HSE run on wurtzite GaN [P6₃mc], beryllium incorporated on the gallium sublattice neighboring beryllium incorporated on the gallium sublattice (Be(Ga)–Be(Ga)), charge -1, spin 1/2, about Cs symmetry, nucleus: Ga with 4 N at 1.93 to 1.98 Å, 2.88 Å from the atom with the most spin (remark: the isotropic part lacks core polarization) finished: isotropic ⁶⁹Ga hyperfine coupling a = -7.78 MHz, axial ⁶⁹Ga hyperfine coupling b (A∥ = a + 2b) = 0.27 MHz
r2SCAN+rVV10 run on α-cristobalite SiO2(101) with 4.9 single silanols per nm², reaction In-O-H* + ZnEt2 → In-O-ZnEt* + C2H6 (next cycle's ligand exchange; following O-H* + InMe3 → O-InMe2* + CH4 and then O-InMe2* + H2O → O-InMe(OH)* + CH4 and then O-InMe(OH)* + H2O → O-In(OH)2* + CH4; the grafted In is bonded to one O and one OH of the surface), 1.63 nm² cell (remark: other bonds change too; the starting surface has a lower form) finished: length of the new Zn-O bond in the product = 2.12 Å
PBEsol on r2SCAN geometries run on TiB2 [P6/mmm], Y on Ti's site (remark: not checked against measurements; may not be converged with the cell's size) finished: solution energy (against bulk Y and bulk Ti) = 2.84 eV
HSE run on InGaZnO₄ [P2/m], nitrogen incorporated on the oxygen sublattice neighboring tungsten incorporated on the indium sublattice (N(O)–W(In)), Ga and Zn ordered in rows, charge +1, spin 1/2, on the In site with 6 O at a mean 2.19 Å and the O site with 1 Ga and 3 In at a mean 2.15 Å, about Cs symmetry, nucleus: O with 1 Zn at 2.02 Å, 1 W at 2.05 Å and 2 In at 2.19 to 2.24 Å, 2.05 Å from the atom with the most spin, mean of 2 alike (remark: sensitive to the k-mesh) finished: isotropic ¹⁷O hyperfine coupling a = -7.10 MHz, axial ¹⁷O hyperfine coupling b (A∥ = a + 2b) = -4.40 MHz, quadrupole coupling eQVzz/h of ¹⁷O = -1.46 MHz, field-gradient asymmetry η = 0.16, net spin on the atom (in its Voronoi cell) = 0.045 electrons, net s spin on the atom (in its PAW sphere) = 0.001 electrons
PBE0-D3(BJ)//ωB97X-D3(BJ) run on exchange reaction NbF₅(g) + GeH₄(g) → NbHF₄(g) + GeH₃F(g) (remark: not checked against measurements; the saddle lies below the separated products) finished: activation enthalpy at 298 K (from separated reactants, singlet path) = 101.1 kJ/mol
r²SCAN run on anatase (TiO₂), nitrogen incorporated on the oxygen sublattice (N(O)), net spin 1 μB at charge 0 and 0 μB at charge -1 (remark: one charge is never the lowest (negative U)) finished: mass-weighted displacement ΔQ between the charge states (0/-1) = 1.61 amu^½ Å, largest displacement of an atom between the charge states (0/-1) = 0.11 Å
PBEsol on rescaled r2SCAN geometries run on NbSi₂ [P6₂22], free-standing (0001) nanofilm (thickness 1.32 nm), 6 atomic layers, 300 K, current along [10-10] (remark: not checked against measurements) finished: ballistic conductance per width = 7.36 G₀/nm, ballistic conductance per cross-sectional area = 0.435 ×10¹⁵ S/m², ratio to the bulk's ballistic conductance per area = 1.25, ratio to the bulk's conductivity (at the same constant relaxation time) = 0.881
CCSD(T)//ωB97X-D3(BJ) run on exchange reaction InHCl₂(g) + BH₃(g) → InH₂Cl(g) + BH₂Cl(g) (remark: not checked against measurements) finished: reaction enthalpy at 298 K = 12.2 kJ/mol
HSE06-D3//r2SCAN+rVV10 run on CF₄ adsorbate on a hydroxylated In₂O₃(111) surface (bixbyite structure) with a bridging OH coverage of 3.4 per nm², coverage 0.56 per nm², intact (remark: not checked against measurements) finished: adsorption energy (negative if bound) = -0.23 eV
r²SCAN run on amorphous In-Ga mixed oxide with a molar In-to-Ga ratio of 1:2, O atom (bonded to 2 In and 1 Ga; 2.61 Å from the defect) at an O vacancy holding one H (charge +1; as H on metal; the missing O was bonded to 2 Ga; nearest metals Ga at 1.8 Å, Ga at 2.0 Å, Ga at 2.7 Å, In at 3.3 Å and In at 3.6 Å) (remark: such values missed their lab check; a learned potential made the glass) finished: quadrupole coupling C_Q of ¹⁷O = 5.64 MHz, field-gradient asymmetry η = 0.44
rev-vdW-DF2 on r2SCAN+rVV10 geometries run on amorphous phase of Sc₂O₃, one Ar atom, at one cell's lowest site, centred 2.08 Å from the nearest atom of the undisturbed glass, closest contact Ar to O 2.66 Å (remark: not checked against measurements; a learned potential made the glass; bonds of the glass change) finished: solution energy (from the free gas, negative if bound) = 1.23 eV
TASK on r2SCAN geometries run on C_P-doped InAlP₂ (P-4m2) at 6.25% site fraction, 1.4×10²¹ C/cm³, ordered alloy, periodic array of neutral dopants, at the undoped r2SCAN lattice, no spin-orbit coupling (remark: not checked against measurements) finished: number of free holes per dopant = 1